DFT results

When the initial uptake of HfCl4 after the inhibitor trimethoxy(propyl)silane (100 Pa; a full layer wherever it stays) on bare Cu(111) versus amorphous Ta2O5 with 4.7 OH per nm² (precursor at 10 Pa) is calculated with transition-state theory on rev-vdW-DF2//r2SCAN+rVV10 (no better than guessing on published processes) (remark: this method missed its lab check on sticking probabilities; first steps on ideal surfaces, not a film's selectivity; one patch of a glass that a learned potential made; the limits are for a further step that takes 1 s or no time; the slab has a lower form; this approach missed its lab check on selectivity; uptake on Ta2O5 may be too high), the log10 uptake-rate ratio, Cu(111) over Ta2O5, at 150 °C (lower bound) is -8.8, the log10 uptake-rate ratio, Cu(111) over Ta2O5, at 250 °C (lower bound) is -10.2, the upper limit of log10 of the uptake rate on Cu(111) over that on Ta2O5 at 150 °C is 0.0 and the upper limit of log10 of the uptake rate on Cu(111) over that on Ta2O5 at 250 °C is 0.0.